amorphous InGaZnO$_4$ generated with a cooling rate of 3 K/ps, In atom (neighbours O at 2.05, 2.09, 2.12, 2.18 and 2.19 Å; nearest metal In at 3.08 Å; 2.38 Å from the defect) at an O vacancy (charge +2; the missing O was bonded to 2 In, 1 Ga and 1 Zn; nearest metals In at 2.4 Å, In at 2.5 Å, Zn at 2.5 Å, Ga at 2.9 Å and Ga at 3.4 Å) by HSE06 on r2SCAN geometries (remark: such values missed their lab check, which had only other elements; a learned potential made the glass) -> quadrupole coupling C_Q of ¹¹⁵In 374 MHz, field-gradient asymmetry η 0.69